At the HSE06-D3(BJ)//r2SCAN+rVV10 with a ωB97M-V cluster correction level, the reaction SiH3* → SiH2* + H* (decomposition of an adsorbed fragment; the group's H moves to a surface Si atom that is two bonds from its site) at two neighbouring top atoms (Si-SiH3 and bare Si) on 4H-SiC(0001) with H on all other sites (0.98 nm² cell) (remark: r2SCAN+rVV10 missed its lab check on barriers) shows an activation barrier of 0.50 eV and a reverse reaction barrier of 0.74 eV.
At the transition-state theory on r2SCAN-D4//PBE0-D3(BJ) level, the gas-phase reaction PH2(NEt2) → PH2(NHEt) + C2H4 (remark: not checked against measurements) shows a log10 k∞ (s⁻¹) at 200 °C of -16.7, a log10 k∞ (s⁻¹) at 300 °C of -11.4 and a log10 k∞ (s⁻¹) at 400 °C of -7.7.
At the r2SCAN+rVV10 level, HfO2 in the polar orthorhombic Pca2₁ phase with Al on 12.5% of the cation sublattice, layered by filling adjacent cation planes ⊥ b in turn, and charge-compensating vacancies on 3.12% of O sites (stress-free, Hf28Al4O62 cell, single domain, axis 1 the long one and 3 along the polarization as counted from fluorite) (remark: not checked against measurements) shows a d33 of -2.8 pm/V, a d31 of -2.3 pm/V, a d32 of -1.5 pm/V, a d15 of -4.4 pm/V, a d24 of 5.0 pm/V and a thin-film piezoelectric coefficient d33,f along c, substrate-clamped of -4.02 pm/V.
At the r2SCAN-D4//ωB97X-D3(BJ) level, an intermediate in the gas-phase exchange of ligands between Al(CH3)2Cl and Zn(C2H5)2 to give Al(C2H5)(CH3)2 and Zn(C2H5)Cl (singlet, with both the old and the new bonds) (remark: not checked against measurements) shows a 298 K enthalpy referenced to the isolated reactants of -70.7 kJ mol⁻¹.
At the HSE level, interstitial Pt in β-Si3N4 (space group P63/m) (remark: a lower state may be missing; a further charge may be stable; this method missed its lab check) shows a highest thermodynamically stable charge state of 2 e and a lowest stable charge state q of -2 e.
According to r2SCAN on r2SCAN+rVV10 geometries, a surface O atom (bonded to H and Si, and to Zr of the adsorbate; level with the adsorbate-free surface's top heavy atom) beside the adsorbed product of the step O-ZrCl3* + H2O → O-ZrCl2(OH)* + HCl (earlier: ZrCl4 binds at O-H and loses Cl as HCl) on α-cristobalite SiO2 (101) with silanol number αOH = 4.9 nm⁻² (single silanols) (coverage 0.61 per nm²) (remark: the product may have lower forms) has a ground-state QTAIM charge of O of -1.45 e and a final-state partial charge on O from Bader analysis, including the charge of the core hole of -1.03 e.
At the transition-state theory on r2SCAN+rVV10 level, the reaction HfCl4 → HfCl3* + Cl* on amorphous TiO2 with 4.1 OH per nm² (1.46 nm² cell, gas at 10 Pa) (remark: this method missed its lab check on sticking probabilities; one patch of a glass that a learned potential made; other bonds change too; the product can fall back, so it assumes a further step that takes 1 s) shows a base-10 logarithm of the per-site net rate in s⁻¹ at 150 °C, assuming no competing reactions of -4.5, a base-10 logarithm of the per-site net rate in s⁻¹ at 250 °C, assuming no competing reactions of -3.8, a base-10 logarithm of the per-site net rate in s⁻¹ at 350 °C, assuming no competing reactions of -3.3 and a base-10 logarithm of the per-site net rate in s⁻¹ at 450 °C, assuming no competing reactions of -3.1.
At the GGA-PBEsol level, polar Pca2₁ Hf0.5Zr0.5O2 containing Sb on 6.25% of cation sites together with compensating O-site vacancies on 1.56% of O sites (stress-free, one quasi-random Hf15Zr15Sb2O63 cell) shows an average clamped static dielectric constant of 25.4, a κ along the long axis a (static, fixed strain) of 23.0, a static dielectric constant along b at fixed strain of 27.3 and an εc at fixed strain (static, polar axis) of 26.1.